1. NiMg (P4/mmm): PBEsol formation enthalpy -0.1 eV/atom
2. CuInTe2 (R3m): PBEsol formation enthalpy -0.2 eV/atom; vs observed: CuInTe2 (I-42d): formation enthalpy -107.1 kJ/mol
3. CdCs2Cl2Br2 (I4/mmm): HSE06 formation enthalpy -1.7 eV/atom
4. Cs2KZrOCl5 (I4mm): SevenNet-l3i5 (machine-learned potential) formation enthalpy -2.1 eV/atom
5. B8 MgTe: PBEsol formation enthalpy -0.8 eV/atom; vs observed: MgTe (wurtzite, P63mc): formation enthalpy -209.3 kJ/mol (298 K)
6. P2Te5 (C2/m): r²SCAN+SOC (remark: doubtful: it includes the strain energy of another functional's geometry) formation enthalpy 0.1 eV/atom
7. GaPt5P (P4/mmm): WC (remark: doubtful: it includes the strain energy of another functional's geometry) formation enthalpy -0.5 eV/atom
8. HgLi2Te2 (I4/mmm): MACE-MPA-0 (machine-learned potential) formation enthalpy -0.6 eV/atom